DFT results

DFT (r2SCAN) gives Sr₂ZnSeO₆ (space group R3̄) a volume of 11.6 Å³ per atom.
r2SCAN+rVV10 predicts that Ge₂Se₅ (space group P2/c) has a formation energy of -0.19 eV per atom.
DFT (r2SCAN) gives NbCr₄Al₇ (space group P4/mmm) a magnetic moment of 0.00 μB per atom.
DFT (r2SCAN) predicts that ScMnAl₂Si₂ (space group P6₃/mmc) has a density of 3.98 g/cm³, an energy above competing phases of 20 meV/atom, a cohesive energy of 4.41 eV/atom and a states at Fermi level of 0.25 per eV per atom.
DFT (r2SCAN) predicts that CaNb₄Pd₂ (space group P6₃/mmc) has a density of 7.56 g/cm³, an energy above competing phases of 205 meV/atom, a cohesive energy of 5.25 eV/atom and a states at Fermi level of 0.98 per eV per atom.
DFT (r2SCAN) gives the (101) surface plane of Cs₄AgSb₂Cl₁₂ (space group P4/mmm) (another cut) a surface energy of 0.15 J/m².
r2SCAN+rVV10 predicts that the (0001) surface plane of Pd₃Sn₂Se₂ (space group R3̄m) has a work function of 4.82 eV.
DFT (r2SCAN) predicts that CuGaMoO₅ (space group C2/m) has a density of 4.63 g/cm³, an energy above competing phases of 89 meV/atom and a cohesive energy of 5.03 eV/atom.
r2SCAN+U predicts that NiIr₂O₅ (space group Cmcm) has a formation energy of -0.78 eV per atom.
r2SCAN+U gives CuFeInO₄ (space group P2₁/m) a density of 6.04 g/cm³ and an energy above competing phases of 28 meV/atom.
PET-OMat, harmonic, on a structure that the potential relaxed and DFT didn't predicts that Ba₃FeWN₅ (space group Pnma) has a lowest optical phonon at Γ (negative if imaginary) by a learned potential of 22 cm⁻¹, a highest phonon at Γ without the LO shift by a learned potential of 877 cm⁻¹, a lowest phonon among the waves that double the cell (negative if imaginary) by a learned potential of 15 cm⁻¹, a most imaginary phonon (negative, or 0 if there is none) by a learned potential of 0 cm⁻¹, a top of the phonon spectrum by a learned potential of 877 cm⁻¹ and a mean phonon frequency by a learned potential of 288 cm⁻¹.
r2SCAN+U predicts that Y₂Cu₂O₅ (space group Pna2₁) has a bulk modulus of 130 GPa.